{"compound": "PbZn4Ti5O16", "space_group": "Cm", "method": "r2SCANh", "calculated E_g [eV]": 3.0}
{"compound": "Mg18Zn8FeO27", "space_group": "C2/m", "method": "hybrid DFT (HSE06)", "calculated E_g [eV]": 2.8}
{"compound": "Sr3Lu4O9", "space_group": "R3", "method": "r2SCAN+rVV10", "calculated E_g [eV]": 3.7}
{"compound": "LiInGe2O6", "space_group": "Pbca", "method": "DFT (r2SCAN)", "calculated E_g [eV]": 3.4}
{"compound": "rubidium scandium double tungstate", "space_group": "P-3m1", "method": "DFT (r2SCAN)", "calculated E_g [eV]": 4.6}
{"compound": "Na5InS4", "space_group": "P2_1/m", "method": "DD-r2SCANH with spin-orbit coupling", "calculated E_g [eV]": 4.1}
{"compound": "Ag16In15SbSe16S16", "space_group": "C2", "method": "HSEsol", "calculated E_g [eV]": 1.1}
{"compound": "AgBO2", "space_group": "Cc", "method": "hybrid DFT (HSE06)", "calculated E_g [eV]": 2.8}
{"compound": "1T-hafnium(IV) telluride", "method": "r2SCAN+rVV10", "calculated E_g [eV]": 0.0}
{"compound": "gold sesquioxide", "space_group": "Fdd2", "method": "hybrid DFT (HSE06)", "calculated E_g [eV]": 2.5}
{"compound": "Ca16Zr15VO48", "space_group": "P-1", "method": "r2SCAN0", "calculated E_g [eV]": 4.3}
{"compound": "Ba8Bi15NbO48", "space_group": "P312", "method": "hybrid DFT (HSE06)", "calculated E_g [eV]": 2.8}
{"compound": "Ba2SrV2O8", "space_group": "R3m", "method": "hybrid DFT (HSE06)", "calculated E_g [eV]": 5.3}
{"compound": "Mg7Si8O22(O2)", "space_group": "C2/m", "method": "DFT (r2SCAN)", "calculated E_g [eV]": 4.0}
{"compound": "Y5Re2O12", "space_group": "C2/m", "method": "DFT (r2SCAN)", "remark": "without spin-orbit coupling", "calculated E_g [eV]": 0.1}
{"compound": "Al2GeTe", "space_group": "I-42d", "method": "DD-r2SCANH with spin-orbit coupling", "calculated E_g [eV]": 1.6}